{"compound": "double perovskite strontium aluminum tantalate", "space_group": "Fm-3m", "system": "600 K", "method": "r2SCAN", "phonon frequency below which 50% of the heat is carried for a grain size of 100 nm [cm^-1]": 169, "phonon frequency below which 90% of the heat is carried for a grain size of 100 nm [cm^-1]": 402}
{"compound": "Bi2PtIrO8", "space_group": "P2/m", "system": "193Ir Mössbauer spectrum", "method": "r2SCAN", "Ir quadrupole splitting [mm/s]": 1.95, "Vzz(Ir) [×10²¹ V/m²]": 12.6, "Ir-site field-gradient asymmetry parameter": 0.20}
{"compound": "MgHgSe2", "space_group": "C2/m", "method": "r²SCAN+rVV10", "Vzz(Hg) [×10²¹ V/m²]": -60.7, "Hg-site field-gradient asymmetry parameter": 0.13}
{"compound": "V5Mn", "space_group": "C2/m", "method": "r²SCAN+SOC", "μ_orb of Mn (spins ∥ [1 0 −3]) [μ_B]": 0.007, "orbital moment μL of Mn for b-axis magnetisation [μ_B]": 0.008}
{"compound": "A-site-ordered perovskite CaCu3Mn4O12", "system": "300 K", "method": "r²SCAN+U", "median mean free path of heat-carrying phonons [nm]": 79, "median phonon group velocity (heat-carrying modes) [km s⁻¹]": 4.4, "κ-weighted median phonon relaxation time [ps]": 17}
{"compound": "ZnInGaTe2Se2", "space_group": "P1", "method": "r²SCAN+rVV10", "rms vibrational amplitude of Zn in the a direction at 298 K [Å]": 0.123, "root mean square displacement (RMSD) of Zn along the crystallographic b axis at 298 K [Å]": 0.123, "root mean square atomic displacement (Zn, ∥ c, 298 K) [Å]": 0.120, "rms vibrational amplitude of In in the a direction at 298 K [Å]": 0.113, "root mean square displacement (RMSD) of In along the crystallographic b axis at 298 K [Å]": 0.113, "root mean square atomic displacement (In, ∥ c, 298 K) [Å]": 0.115}
{"compound": "Sr4MgAu", "space_group": "P2_1/m", "system": "197Au Mössbauer spectrum", "method": "r2SCAN", "Au quadrupole splitting [mm/s]": 0.78, "Vzz(Au) [×10²¹ V/m²]": 6.54, "Au-site field-gradient asymmetry parameter": 0.91}
{"compound": "Cs4KHg3F12", "space_group": "Im-3m", "method": "r2SCAN", "Vzz(Hg) [×10²¹ V/m²]": -13.8}
{"compound": "cubic tricalcium dinitride", "system": "600 K", "method": "r2SCAN", "frequency at 50% cumulative lattice thermal conductivity [cm^-1]": 56}
{"compound": "Co5Ir", "space_group": "Pmmn", "method": "r²SCAN+SOC", "orbital moment μL of Ir for b-axis magnetisation [μ_B]": 0.140, "m_orb(Ir) for M ∥ c [μ_B]": 0.138}
{"compound": "lithium iodide", "space_group": "Fm-3m", "method": "r²SCAN+rVV10", "TO(Γ) frequency [cm^-1]": 145, "experiment": "zone-centre TO phonon 144 cm⁻¹ (NaCl structure)"}
{"compound": "rhombohedral perovskite lanthanum aluminium oxide", "system": "H interstitial defect paired with substitutional Ca on the La site (H_i–Ca_La)", "method": "r2SCAN", "E(-2/0) - E_VBM [eV]": 3.73}